First-principles data

HSE06 run on Y3Cu4Si2 in C2/m finished: density of states within about 0.2 eV of the Fermi energy = 0.302 states/eV per atom
rev-vdW-DF2 run on AlTaSeS3 in #12 finished: density of states within about 0.4 eV of the Fermi energy = 0.178 states/eV per atom
PBEsol run on Mn3Fe5 in Pmm2 (remark: doubtful) finished: compression modulus = 289 GPa
PBEsol run on Mg3Ir2PtIn3 in #189 finished: density of states within about 0.4 eV of the Fermi energy = 0.420 states/eV per atom
HSE06 run on ZrTiMoPd in F-43m finished: density of states within about 0.2 eV of the Fermi energy = 0.356 states/eV per atom, average Fermi velocity = 4.382 10⁵ m/s
PBEsol run on GaAl3P2As2 in #156, point defect V_{Al}^× (next to 1 As and 3 P), supercell size: 32 atoms (remark: doubtful) finished: net spin magnetization integrated over the cell = 0.459 μ_B, largest local magnetic moment (spin contribution) = 0.061 μ_B
HSE06 run on Cs3H2F in #139, (100)-oriented surface, 10.8-Å-thick slab finished: ionisation energy = 3.36 eV
HISS run on Rb3AuSn4 in #59, (100)-oriented surface, 7.1-Å-thick slab finished: calculated E_gap = 1.44 eV